formula; space group; method; result
Sr2Ag2In3; C2/m; r2SCAN; "mean atoms-in-molecules (AIM) charge on Sr 1.33 e; mean atoms-in-molecules (AIM) charge on Ag -0.78 e; mean atoms-in-molecules (AIM) charge on In -0.37 e"
CaMg₅Sn₆; Immm; r2SCAN; "450 nm reflectance 66 %; 550 nm reflectance 68 %; 633 nm reflectance 72 %; 650 nm reflectance 74 %"
Rb2TlFeF6; P21/c; r2SCAN+U; ΔHf -2.70 eV per atom
BaSr2SbN; P4/mmm; r2SCAN+rVV10; "Drude plasma frequency 0.35 eV; RMS Fermi velocity 2.59 ×10⁵ m/s; lowest Drude plasma frequency 0.34 eV; plasma frequency along the direction where it is highest 0.36 eV; ρλ product along the best axis 967 ×10⁻¹⁶ Ω m²"